{"compound": "CaLaSe2", "space_group": "R-3m", "method": "GGA-PBEsol", "room-temperature resistivity [μΩ cm]": 31}
{"compound": "niobium vanadium nitride (NbV2N)", "space_group": "#12", "method": "GGA-PBEsol", "room-temperature resistivity [μΩ cm]": 25}
{"compound": "Zr-Ag-Cu compound Zr2AgCu", "space_group": "#99", "method": "GGA-PBEsol", "room-temperature resistivity [μΩ cm]": 16}
{"compound": "Ir-Pt-Sn compound IrPtSn4", "space_group": "#123", "method": "GGA-PBEsol", "room-temperature resistivity [μΩ cm]": 10}
{"compound": "silver indium antimonide (Ag6InSb)", "space_group": "#187", "method": "r²SCAN", "room-temperature resistivity [μΩ cm]": 14}
{"compound": "Sc4HfCu", "space_group": "P4/mmm", "system": "on the lattice of Sc4HfAg", "method": "r²SCAN", "room-temperature resistivity [μΩ cm]": 112}
{"compound": "Sc-Ir-Cu compound Sc4Ir2Cu", "space_group": "#166", "method": "GGA-PBEsol", "room-temperature resistivity [μΩ cm]": 21}
{"compound": "Ba-Au-In-Ga compound BaAuInGa2", "space_group": "#44", "system": "on the lattice of BaZnInGa2", "method": "GGA-PBEsol", "room-temperature resistivity [μΩ cm]": 20}